Q: What does r²SCAN molecular dynamics give for a recoiling N atom in BN (space group F-43m, no. 216) (184-atom simulation box at 0 K, individual trajectory at recoil energy 32.6 eV, 4 bonded B neighbours, impulse along [-0.08 -1 -0.75] at 33° to the direction towards one of them, N atom 2.5 Å forward along the recoil axis and 0.4 Å off it)?
A: The potential energy over the perfect crystal's (at 27.34 fs) is 26.45 eV, the potential energy over the perfect crystal's (at 39.51 fs) is 22.66 eV, the potential energy over the perfect crystal's (at 57.96 fs) is 22.69 eV, the potential energy over the perfect crystal's (at 88.26 fs) is 21.29 eV and the potential energy over the perfect crystal's (at 130.58 fs) is 21.65 eV.

Task: estimate the PBEsol on r²SCAN geometries result for a recoiling Ga atom in GaN (space group P6_3mc, no. 186) (WZ, 4 bonds to N, 192-atom cell, 0 K, knock-on ≈3° off [11-20], 33° from head-on with a bonded atom, impact parameter b = 0.2 Å to Ga 3.2 Å ahead, E_PKA = 74 eV, single run) (remark: not checked against measurements; the pseudopotentials are a few % off in the closest collision).
Answer: potential energy over the perfect crystal's (at the trajectory's highest frame) 46.53 eV